Computed values

TaVMoO8 (space group Cm)
functional: r²SCAN
direction-averaged hole mass m_h (harmonic mean): 2.246 mₑ

SnAuNi2 (space group Cmcm, no. 63), uniaxial [100] strain of +2.4%, laterally clamped
functional: GGA-PBEsol
density of states within about 0.2 eV of the Fermi energy: 0.553 states/eV per atom
strain energy E_s: 4.154 meV per atom
uniaxial stress (+ tensile, − compressive): 4.049 GPa

NaMoCs2F6 (space group Fm-3m, no. 225), +2.4% (111) biaxial strain
functional: GGA-PBE
volume: 18.8 Å^3/atom

Al2FeLa3O9 (space group P4/mmm, no. 123)
functional: DFT-LDA
density of states within about 0.4 eV of the Fermi energy: 0.186 states/eV per atom
spin polarization near E_F: -60.43 %

calcite-type aluminum orthoborate (space group R-3c, no. 167)
functional: r²SCAN
single-crystal elastic constant C33: 354.1 GPa
single-crystal elastic constant C44: 120.2 GPa
Poisson's ratio from the Hill-averaged bulk and shear moduli: 0.224
longitudinal wave speed c_L in a polycrystal: 10.94 km/s
polycrystalline transverse sound velocity: 6.521 km/s
Debye temperature from elastic constants: 1078 K

BN (boron nitride), nanosheet
functional: DFT-LDA
electron affinity: 1.48 eV

Co7Ti4Ge6 (space group Im-3m, no. 229), pressure: 2 GPa
functional: MACE-MPA-0 (machine-learned potential)
volume: 13.1 Å^3/atom

ZnFeTe2 (space group P-4m2, no. 115), +1.2% strain applied along the [110] axis
functional: rev-vdW-DF2
lattice parameter a: 4.054 Å
c lattice constant: 6.077 Å
ρ: 6.261 g/cc
average nearest-neighbour interatomic distance: 2.661 Å
shortest Fe–neighbor distance in the first coordination shell: 2.661 Å
longest center-to-vertex distance in the Fe coordination polyhedron: 2.891 Å